DFT results

Calculations on Co substituting for Hf (CoHf) in m-hafnium dioxide (net spin 4 μB at charge +1 and 5 μB at charge 0, in a metastable form at charge +1) with DD-r2SCAN (remark: the same atoms are lower as another defect; may be a broken-symmetry spin state; such values missed their lab check) yield a vertical emission energy if radiative (electron capture at charge +1) of 4.46 eV.